{"compound": "tetragonal InLiSe2", "space_group": "P-4m2", "method": "PBEsol", "volume [Å³/atom]": 25.6}
{"compound": "In4Ga3AlN8", "space_group": "Pm", "method": "PET-OMat-S+D3(BJ) (machine-learned potential)", "volume [Å³/atom]": 13.4}
{"compound": "orthorhombic Cs4S3Sn3", "space_group": "Fmm2", "method": "optB88-vdW", "remark": "doubtful", "density of states within about 0.2 eV of the Fermi level [states/eV per atom]": 0.317}
{"compound": "monoclinic HfN6Zr5", "space_group": "C2/m", "method": "PET-MAD-S 1.6 (machine-learned potential)", "lowest optical phonon at the zone centre (negative if imaginary) [cm⁻¹]": 124.2}
{"compound": "orthorhombic NTiZr", "space_group": "Cmmm", "system": "[010] axis strained uniaxially by +2%", "method": "PBE", "lattice constant a [Å]": 6.997, "lattice constant b [Å]": 7.826, "lattice constant c [Å]": 3.160, "density [g/cm³]": 5.876, "mean distance to the nearest neighbour [Å]": 2.159, "shortest distance from N to its first shell of neighbours [Å]": 2.101}
{"compound": "orthorhombic AlB3N4", "space_group": "Imm2", "method": "PET-OMAD-S (machine-learned potential)", "remark": "doubtful: it includes the strain energy of another functional's geometry", "energy of formation [eV/atom]": -0.89}
{"compound": "δ1-MoN", "method": "MS2", "density of states within about 0.2 eV of the Fermi level [states/eV per atom]": 0.539, "mean Fermi velocity [10⁵ m/s]": 6.438}
{"compound": "δ′-NNb", "space_group": "P6_3/mmc", "method": "PBE", "resistivity times mean free path, ρλ (in the basal plane) [10⁻¹⁶ Ω m²]": 25.58, "resistivity times mean free path, ρλ (along c) [10⁻¹⁶ Ω m²]": 17.11}